Simulation summary

When BiCrS2 in P21/m, no. 11 is calculated with r²SCAN+rVV10, the plasma frequency is 4.84 eV, the Fermi velocity v_F (rms) is 12.3 ×10⁵ m/s, the ρλ is 26.1 ×10⁻¹⁶ Ω m², the lowest free-carrier plasma energy is 0.98 eV, the ħω_p (max) is 5.99 eV and the ρλ product along the best axis is 16.8 ×10⁻¹⁶ Ω m².
We ran r²SCAN on Mn2Fe2NiIrGa2 in P-4m2, no. 115 and found that its plasma frequency is 2.63 eV, its Fermi velocity v_F (rms) is 2.28 ×10⁵ m/s, its ρλ is 19.0 ×10⁻¹⁶ Ω m², its lowest free-carrier plasma energy is 1.09 eV, its ħω_p (max) is 3.13 eV and its ρλ product along the best axis is 13.9 ×10⁻¹⁶ Ω m².